Zn4HfN4 (space group P1) was studied in r²SCAN, where its ΔE_f equals -0.47 eV atom⁻¹.
SrTiCu (space group P4mm) was studied in r²SCAN, where its computed E_gap equals 0.00 eV.
Within r²SCAN, In2C (space group Pma2) is found to have a V/N of 20.9 Å3/atom.
Within r2SCAN+U, CuNi3O4 (space group C2/m) is found to have a computed E_gap of 1.32 eV.